Calculated properties

| formula | space group | case | functional | remark | result |
|---|---|---|---|---|---|
| TaNbAsP | Imm2 | - | SevenNet-0 (machine-learned potential) | without LO-TO splitting | top zone-centre optical mode 315 1/cm |
| CaZrO₃ (112̄0) | P3m1 | 3.5 Å film | DFT-PBEsol | - | computed E_g (direct) 3.821 eV |
| TiVO₄ (010) | Cmmm | 13.0 Å film | DFT-PBEsol | - | average nearest-neighbour interatomic distance 1.865 Å; separation of the film's two opposite outermost atomic planes 12.33 Å; separation of the closest pair of atoms 1.776 Å |
| Hf₂ZrSSe₅ | Cm | 2D sheet, 2 layers | r²SCAN+D3(BJ) | - | electron affinity 5.05 eV |